Computed values

Calculations on Cd2Y2RbCsN4 in P222 with DFT-PBEsol (remark: doubtful: the cell and its end members may not have kept one structure) yield a RbYCdN2–CsYCdN2 mixing energy (P222 endmembers as reference) of 3.402 meV per atom.

Calculations on a sheet of Nb2SeS3Br4 in Cm (3 layers) with rVV10 yield an ionisation energy of 5.56 eV.

With DFT-PBEsol, we obtain for the PtScMgSi(10-10) surface in P6_3mc (film thickness 7.5 Å) a density of states N(E) averaged over approximately E_F ± 0.2 eV of 0.450 states/eV per atom.

Calculations on As substituting for Se (next to 3 Nb) in NbWSe4 in P-6m2 (1 in 16) with rev-vdW-DF2 yield a density of states N(E) averaged over approximately E_F ± 0.4 eV of 0.448 states/eV per atom.

Calculations on a neutral P vacancy (V_P) in SnP3 in R-3m (periodic cell with 32 atoms) with LAK (remark: doubtful: the average over energy may be far from the value at the Fermi level itself, and can even change the other way) yield a density of states N(E) averaged over approximately E_F ± 0.4 eV of 0.199 states/eV per atom.

With HSE06@PBE, we obtain for the rutile HfO2(100) surface (film thickness 4.8 Å) a calculated minimum vertical band gap of 6.162 eV. Experimentally, bulk HfO2 (phase not stated) has a smallest direct gap of 5.9 eV.

With DFT-PBEsol, we obtain for a neutral N vacancy (V_N) in AlGa3N2As2 in Cmm2 (periodic cell with 32 atoms) (remark: doubtful) a density of states N(E) averaged over approximately E_F ± 0.4 eV of 0.183 states/eV per atom.

With BLYP, we obtain for a neutral P-on-As antisite defect (P_As) (site 2 of 5) in In6PAs5 in P3m1 (periodic cell with 36 atoms) a calculated HOMO-LUMO energy gap ΔE_HL of 0.000 eV.